r2SCAN run on GdTa₃O₉ [C2/m, no. 12] finished: mean electron mass = 0.82 electron masses
r2SCAN run on CaPt4Ge2 [P42/mnm] finished: states at the Fermi level = 0.43 per eV per atom
r2SCAN run on La₂₁Mn₈C₁₂Sb₇ [Fm3̄m, no. 225] finished: unscreened plasma energy of free electrons = 1.11 eV, lowest plasmon = 12.67 eV, sunlight absorbed by an opaque piece = 57 %, daylight through a 10 nm film = 36 %, mean interband ε2 from 800 to 2500 nm = 20
r2SCAN run on Ti₂NbAlB₈ [P6/mmm, no. 191] finished: electrons per atom (filled shells, B 2p) = 2.6, band centre from the Fermi level (filled shells, B 2p) = -5.67 eV
r2SCAN run on Ra₂CeAg₅S₆ [C2/m, no. 12] finished: electron density of states mass = 1.0 m_e, effective density of conduction states at 300 K = 2.6e+19 per cm³, distance to the next conduction band of its spin = 0.09 eV, hole density of states mass = 22 m_e, effective density of valence states at 300 K = 2.5e+21 per cm³, distance to the next valence band of its spin = 0.89 eV
r2SCAN+rVV10 shifted to the HSE06 gap run on CsInP2S7 [C2] finished: refractive index at long wavelengths = 2.22, electronic permittivity = 4.91, refractive index at 589 nm = 2.32, birefringence at long wavelengths = 0.094, birefringence at 589 nm = 0.126, Abbe number = 15
r2SCAN run on SrZrRh [P4/nmm, no. 129] finished: wavelength (dip in reflectance) = 580 nm, reflectance (dip in reflectance) = 37 %
r2SCAN run on TaV₂Mo₂ [R3̄m, no. 166] finished: elastic constant (C11) = 319 GPa, elastic constant (C12) = 174 GPa, elastic constant (C13) = 186 GPa, elastic constant (C33) = 286 GPa, elastic constant (C44) = 103 GPa, elastic constant (C14) = 26.2 GPa
r2SCAN+rVV10 run on C₇H₉NO₂ [P1̄, no. 2] finished: electron mass (at 3° from c) = 2.1 m_e, electron mass (at 6° from [1−10]) = 16 m_e
r2SCAN+rVV10 run on K₄PdP₂S₈ [P1̄, no. 2] finished: distance to the next valence band = 0.03 eV
r2SCAN run on La₃GaAl₃ [C2/m, no. 12] finished: electrons per atom (filled shells, Ga 4p) = 2.2, band centre from the Fermi level (filled shells, Ga 4p) = -2.52 eV, electrons per atom (filled shells, Al 3p) = 2.1, band centre from the Fermi level (filled shells, Al 3p) = -1.80 eV
HSE06 run on C₇H₁₃InO₂ [P1̄, no. 2] finished: calculated band gap = 3.90 eV
r2SCAN run on Cu3Au12In [P4/mmm] finished: bulk modulus = 147 GPa
r2SCAN+U run on Ra₂ScUO₆ [Fm3̄m, no. 225] finished: nearest neighbours (Sc–O) = 2.14 Å, nearest neighbours (U–O) = 2.16 Å, nearest neighbours (Ra–O) = 3.04 Å
r2SCAN run on SrPd₂Pt₃ [P6/mmm, no. 191] (remark: metallic, and in good metals electrons carry most of the heat) finished: bulk over shear modulus = 2.24, longitudinal sound speed = 4.36 km/s, transverse sound speed = 2.31 km/s, mean sound speed = 2.58 km/s, Debye temperature = 290 K, minimum lattice thermal conductivity = 0.71 W/(m K)
r2SCAN run on Ni₇GeSb₂ [I4/mmm, no. 139] finished: absorption of a small sphere in water (400 to 700 nm) = 20 μm²/μm³, absorption of a small sphere in water (700 to 1350 nm) = 3.8 μm²/μm³
r2SCAN+U run on Cs₂Cu(CO₃)₂ [Fdd2, no. 43] finished: electrons per atom (filled shells, Cs 5p) = 6.0, band centre from the valence band top (filled shells, Cs 5p) = -6.72 eV, electrons per atom (filled shells, Cu 3d) = 9.2, band centre from the valence band top (filled shells, Cu 3d) = -3.50 eV, electrons per atom (filled shells, C 2p) = 1.4, band centre from the valence band top (filled shells, C 2p) = -6.03 eV
r2SCAN run on Mg₂Zr₃NiIr₂Al [Amm2, no. 38] finished: unscreened plasma energy of free electrons = 3.38 eV, least unscreened plasma energy over polarisations = 2.31 eV, lowest plasmon = 15.17 eV, plasmonic quality −ε1/ε2 at 633 nm = 0.14, sunlight absorbed by an opaque piece = 40 %, daylight through a 10 nm film = 22 %
r2SCAN+U run on NiCoO₃ [P1̄, no. 2] finished: electron density of states mass = 8.7 m_e, effective density of conduction states at 300 K = 6.4e+20 per cm³, distance to the next conduction band of its spin = 0.05 eV, hole mass = 3.0 m_e, hole density of states mass = 7.0 m_e, effective density of valence states at 300 K = 4.7e+20 per cm³
r2SCAN run on Sr2Cu3Si [Pmm2] finished: colour CIELAB (L*) = 80, colour CIELAB (a*) = -2, colour CIELAB (b*) = 5, colour CIELAB (C*) = 6
r2SCAN shifted to the HSE06 gap run on Sr₂Mn₂O₄Se [Pnma, no. 62] finished: refractive index at 589 nm (along a) = 2.21, refractive index at 589 nm (along b) = 2.07, refractive index at 589 nm (along c) = 2.25
HSE06 run on ordered Cs₁.₅K₀.₅RuO₄ [P3̄m1, no. 164] finished: calculated band gap = 2.67 eV
HSE06 run on YInSe₂ [R3̄m, no. 166] finished: calculated band gap = 1.17 eV
r2SCAN run on YPd₃ [I4/mmm, no. 139] finished: interband ε2 (0.5 eV) = 22, interband ε2 (0.75 eV) = 15, interband ε2 (1 eV) = 14, interband ε2 (1.25 eV) = 23, interband ε2 (1.5 eV) = 17, interband ε2 (2 eV) = 20